The reaction Br* + H* → HBr(g) (recombinative desorption) at the two atoms of one dimer (Ge-Br and Sn-H) on otherwise Cl-passivated Ge(001)-2×1 surface (in-plane supercell area 2.56 nm²) was studied in r2SCAN+rVV10, where its TS distance between the Br and H atoms that become bonded equals 1.65 Å, its TS bond length of the Sn–H bond that is cleaved equals 2.13 Å, its TS bond length of the Ge–Br bond that is cleaved equals 2.57 Å and its lower bound on the TS imaginary frequency equals 356 cm^-1.